First-principles data

Formula & Space group & Case & Functional & Remark & Result \\
\hline
AuLuGe & P6$_{3}$mc & r2SCAN structure & r2SCAN + Boltzmann transport with a constant mean free path & this method missed its lab check; the mean Hall coefficient's sign depends on the scattering that is assumed & ordinary low-field Hall coefficient R$_{H}$ for B ∥ a at 295 K (negative for electrons) -88.5 ×10⁻¹⁰ m³/C; low-field ordinary Hall coefficient R$_{H}$ at 295 K for B ∥ c -10.0 ×10⁻¹⁰ m³/C; ordinary ⟨R$_{H}$⟩ (295 K, B → 0, orientation average) -62.3 ×10⁻¹⁰ m³/C \\
HfP2 & Pnma & r2SCAN structure, axes b < a < c & r2SCAN + SOC + Boltzmann transport with a constant relaxation time & the same calculation in r2SCAN missed its lab check on Hall coefficients for a constant mean free path; the mean Hall coefficient's sign depends on the scattering that is assumed; so anisotropic that a polycrystal's value can lie far from the mean & ordinary low-field Hall coefficient R$_{H}$ for B ∥ a at 295 K (negative for electrons) 37.7 ×10⁻¹⁰ m³/C; normal Hall coefficient at 295 K (low field along b, negative for n-type conduction) -26.9 ×10⁻¹⁰ m³/C; low-field ordinary Hall coefficient R$_{H}$ at 295 K for B ∥ c 9.52 ×10⁻¹⁰ m³/C; ordinary ⟨R$_{H}$⟩ (295 K, B → 0, orientation average) 6.79 ×10⁻¹⁰ m³/C \\
Re$_{3}$P$_{4}$ & C2/m & r2SCAN structure, axes b < c < a & HSE06 + Boltzmann transport with a constant mean free path & the same calculation in r2SCAN missed its lab check; the mean Hall coefficient's sign depends on the scattering that is assumed; so anisotropic that a polycrystal's value can lie far from the mean & ordinary ⟨R$_{H}$⟩ (295 K, B → 0, orientation average) 0.840 ×10⁻¹⁰ m³/C \\
CdPtCa & Pnma & r2SCAN structure, axes b < a < c & HSE06 + Boltzmann transport with a constant mean free path & the same calculation in r2SCAN missed its lab check & ordinary low-field Hall coefficient R$_{H}$ for B ∥ a at 295 K (negative for electrons) 0.244 ×10⁻¹⁰ m³/C; normal Hall coefficient at 295 K (low field along b, negative for n-type conduction) -3.44 ×10⁻¹⁰ m³/C; low-field ordinary Hall coefficient R$_{H}$ at 295 K for B ∥ c -1.40 ×10⁻¹⁰ m³/C; ordinary ⟨R$_{H}$⟩ (295 K, B → 0, orientation average) -1.53 ×10⁻¹⁰ m³/C \\
Zr5ZnSb3 & P63/mcm & r2SCAN structure & HSE06 + Boltzmann transport with a constant mean free path & the same calculation in r2SCAN missed its lab check & ordinary low-field Hall coefficient R$_{H}$ for B ∥ a at 295 K (negative for electrons) 9.95 ×10⁻¹⁰ m³/C; low-field ordinary Hall coefficient R$_{H}$ at 295 K for B ∥ c -22.8 ×10⁻¹⁰ m³/C; ordinary ⟨R$_{H}$⟩ (295 K, B → 0, orientation average) -0.976 ×10⁻¹⁰ m³/C \\
PdSe & P4$_{2}$/m & r2SCAN structure & r2SCAN + Boltzmann transport with a constant mean free path & this method missed its lab check; its Fermi surface is small, so slight doping could change this greatly; it has a gap, or nearly one, in some functional, so may be no metal; the bands' parts of the mean Hall coefficient nearly cancel, so unequal scattering could change even its sign & ordinary low-field Hall coefficient R$_{H}$ for B ∥ a at 295 K (negative for electrons) -4.55 ×10⁻¹⁰ m³/C; low-field ordinary Hall coefficient R$_{H}$ at 295 K for B ∥ c -60.9 ×10⁻¹⁰ m³/C; ordinary ⟨R$_{H}$⟩ (295 K, B → 0, orientation average) -23.3 ×10⁻¹⁰ m³/C \\
LiCu2Ge & Fm-3m & - & r2SCAN + Boltzmann transport with electron-phonon scattering & this method missed its lab check on Hall coefficients for a constant mean free path & ordinary R$_{H}$ at 295 K (low-field limit, negative if electron-like) 1.33 ×10⁻¹⁰ m³/C; 295 K carrier Hall mobility (phonon scattering only) 19 cm²/Vs \\
YPd5Al2 & I4/mmm & r2SCAN structure & HSE06 + Boltzmann transport with a constant relaxation time & the same calculation in r2SCAN missed its lab check on Hall coefficients for a constant mean free path; the mean Hall coefficient's sign depends on the scattering that is assumed; so anisotropic that a polycrystal's value can lie far from the mean & ordinary low-field Hall coefficient R$_{H}$ for B ∥ a at 295 K (negative for electrons) -5.48 ×10⁻¹⁰ m³/C; low-field ordinary Hall coefficient R$_{H}$ at 295 K for B ∥ c 0.862 ×10⁻¹⁰ m³/C; ordinary ⟨R$_{H}$⟩ (295 K, B → 0, orientation average) -3.36 ×10⁻¹⁰ m³/C \\
Mo$_{3}$B$_{2}$ & P4/mbm & r2SCAN structure & r2SCAN + SOC + Boltzmann transport with a constant relaxation time & the same calculation in r2SCAN missed its lab check on Hall coefficients for a constant mean free path & ordinary low-field Hall coefficient R$_{H}$ for B ∥ a at 295 K (negative for electrons) -1.31 ×10⁻¹⁰ m³/C; low-field ordinary Hall coefficient R$_{H}$ at 295 K for B ∥ c -2.38 ×10⁻¹⁰ m³/C; ordinary ⟨R$_{H}$⟩ (295 K, B → 0, orientation average) -1.66 ×10⁻¹⁰ m³/C \\
IrTe$_{2}$ & C2/m & r2SCAN structure, axes b < c < a & r2SCAN + SOC + Boltzmann transport with a constant relaxation time & the same calculation in r2SCAN missed its lab check on Hall coefficients for a constant mean free path; so anisotropic that a polycrystal's value can lie far from the mean & ordinary ⟨R$_{H}$⟩ (295 K, B → 0, orientation average) -2.93 ×10⁻¹⁰ m³/C \\
LiIrIn2 & Fm-3m & r2SCAN structure & PBEsol + Boltzmann transport with a constant relaxation time & the same calculation in r2SCAN missed its lab check on Hall coefficients for a constant mean free path & ordinary R$_{H}$ at 295 K (low-field limit, negative if electron-like) 1.36 ×10⁻¹⁰ m³/C \\
Rh$_{5}$Ge$_{3}$ & Pbam & r2SCAN structure, axes c < a < b & r2SCAN + SOC + Boltzmann transport with a constant mean free path & the same calculation in r2SCAN missed its lab check; a component's sign depends on the scattering that is assumed & ordinary low-field Hall coefficient R$_{H}$ for B ∥ a at 295 K (negative for electrons) 2.88 ×10⁻¹⁰ m³/C; normal Hall coefficient at 295 K (low field along b, negative for n-type conduction) 2.02 ×10⁻¹⁰ m³/C; low-field ordinary Hall coefficient R$_{H}$ at 295 K for B ∥ c -0.506 ×10⁻¹⁰ m³/C; ordinary ⟨R$_{H}$⟩ (295 K, B → 0, orientation average) 1.46 ×10⁻¹⁰ m³/C \\
Ga$_{2}$RuLi & Fm$\bar{3}$m & r2SCAN structure & r2SCAN + Boltzmann transport with a constant relaxation time & this method missed its lab check on Hall coefficients for a constant mean free path; the mean Hall coefficient's sign depends on the scattering that is assumed & ordinary R$_{H}$ at 295 K (low-field limit, negative if electron-like) 0.519 ×10⁻¹⁰ m³/C \\
Heusler GaCu$_{2}$Sc & Fm$\bar{3}$m & r2SCAN structure & PBEsol + Boltzmann transport with a constant mean free path & the same calculation in r2SCAN missed its lab check & ordinary R$_{H}$ at 295 K (low-field limit, negative if electron-like) 2.56 ×10⁻¹⁰ m³/C \\
Re$_{2}$SbO$_{6}$ & C2/c & r2SCAN structure, axes b < c < a & PBEsol + Boltzmann transport with a constant relaxation time & the same calculation in r2SCAN missed its lab check on Hall coefficients for a constant mean free path; so anisotropic that a polycrystal's value can lie far from the mean & ordinary ⟨R$_{H}$⟩ (295 K, B → 0, orientation average) -5.90 ×10⁻¹⁰ m³/C \\
orthorhombic WTe$_{2}$ & - & r2SCAN structure, axes a < b < c & r2SCAN + SOC + Boltzmann transport with a constant mean free path & the same calculation in r2SCAN missed its lab check; without dispersion, so weakly bound layers or chains may lie too far apart; its Fermi surface is small, so slight doping could change this greatly; so anisotropic that a polycrystal's value can lie far from the mean & ordinary low-field Hall coefficient R$_{H}$ for B ∥ a at 295 K (negative for electrons) -5.44 ×10⁻¹⁰ m³/C; normal Hall coefficient at 295 K (low field along b, negative for n-type conduction) -122 ×10⁻¹⁰ m³/C; low-field ordinary Hall coefficient R$_{H}$ at 295 K for B ∥ c -146 ×10⁻¹⁰ m³/C; ordinary ⟨R$_{H}$⟩ (295 K, B → 0, orientation average) -91.3 ×10⁻¹⁰ m³/C \\